DFT results

formula, symmetry, case, theory, result
BeHgGe2P4, #82, -, r²SCAN, enthalpy of formation -0.14 eV atom⁻¹
calcite-type InBO3, R-3c, (10-17) surface, r²SCAN, surface formation energy 1.20 J/m^2
Hf5TiC5 (hafnium titanium carbide), #12, B_{i}, r²SCAN, interstitial boron binding energy 1.38 eV; volume occupied by a single inserted B atom 4.3 Å^3; M_tot(host cell + one B atom) − M_tot(host cell) 0.00 μB
Dy4CrGa12 intermetallic, #229, -, r²SCAN, K_0 81 GPa
TaNb8, I4/mmm, -, r²SCAN, volume 18.0 Å3/atom
KAlTe2 (potassium aluminum telluride), #15, "(001)-oriented surface, against: water", band alignment in G0W0 (on r2SCAN's bands), quasiparticle ionisation energy (IE) from G_0W_0 6.08 eV; G0W0 electron affinity 2.40 eV; G0W0 driving force for photocatalytic hydrogen evolution at pH 7 1.63 eV; depth of the G₀W₀ valence band maximum below the water oxidation level at pH 7 0.83 eV; lower of the G0W0 driving forces for HER and OER on the most stable facet at pH 7 0.83 eV
LaGaTe2 (lanthanum gallium telluride), #63, (131)-oriented surface, r2SCAN+rVV10, surface formation energy 0.64 J/m^2
CsSmO2 (cesium samarium oxide), #194, -, r²SCAN, enthalpy of formation -2.81 eV atom⁻¹
Zn4V2O9 (zinc vanadium oxide), #4, neutral Vac_{V}, r2SCAN+U, change in net magnetic moment per vacancy 1 μB
orthorhombic GeS, Pnma, -, "the single-layer tool (HSE06, on r2SCAN+rVV10's structure)", "E_g (HSE06, freestanding monolayer) 2.41 eV"
FeBeB, Cmcm, -, r²SCAN, maximum atomic magnetic moment μ_max 1.57 μB; magnetic polarization J 0.00 T; magnitude of the spin polarisation P at the Fermi energy 0.00 %; ferromagnetic stabilization energy relative to the lowest competing magnetic order -31 meV per magnetic atom
Bi14Te13Se8, R-3, -, r2SCAN+rVV10, density 7.53 g/cc; E_hull (compound itself excluded from the hull) 7 meV per atom; crystal binding energy relative to isolated atoms 2.91 eV atom⁻¹